Simulation summary

Formula  Method  Sn-H distance to the leaving ligand in the reactant [Å]  Total Wiberg-Mayer bond order to the leaving ligand  Relaxed force constant of the bond that breaks [N/m]  Bader charge on the leaving ligand in the reactant [e]  Electronic dissociation energy to unrelaxed fragments [kJ/mol]
gas-phase reaction SnH2F2 → SnHF2 + H  PBE0-D3(BJ)  1.695  0.90  234  -0.29  310